First-principles data

Within r2SCAN meta-GGA, SnZnAu2Sr (space group F222, #22) (ordered variant in F222) is found to have a mean density of states in a window of roughly ±0.4 eV centred on EF of 0.417 states/eV per atom and an energy relative to the ordered I-4m2 structure of 3.292 meV per atom.
Within RPA@r2SCAN, AlWTa2 (space group P4/mmm, #123) is found to have a formation energy of -0.12 eV per atom.